WVSe2S2, sheet by GGA-PBEsol -> ΔE_mix vs. isostructural 2D WVS4 and 2D WVSe4 -4.693 meV/atom